{"formula": "monoclinic HfO2", "sg": "P21/c", "case": "La on Hf's site next to S on O's site, charge -1, on the O site with 3 Hf at 2.04 to 2.14 Å, atom: S with 4 Hf at 2.40 to 3.21 Å, 9 O at 2.64 to 3.08 Å and 1 La at 2.76 Å, part of the defect", "xc": "r2SCAN ΔSCF", "remark": "such values missed their lab check, which had only other elements", "ΔEB(S 2p) relative to S_O (q = 0) [eV]": -0.31, "S 2p BE shift due to initial-state effects, relative to the S-on-O defect at q = 0 [eV]": -0.27, "final-state contribution to the S 2p core-level shift relative to S on the O site in charge state 0 [eV]": -0.04}
{"formula": "α-Ge", "case": "boron–sulfur complex (B_Ge–S_Ge), at the measured lattice, charge +1, atom: S with 3 Ge at 2.43 Å and 1 B at 3.10 Å, part of the defect", "xc": "HSE06 ΔSCF on r2SCAN geometries", "remark": "such values missed their lab check, which had only other elements; one k-point can split like atoms by about 0.3 eV", "ΔEB(S 2p) relative to S_Ge (q = 0) [eV]": 0.59}